formula & symmetry & theory & enthalpy of formation [eV atom⁻¹] \\
\hline
Hf2Ru & P-3m1, No. 164 & HSE06 hybrid DFT & -0.4 \\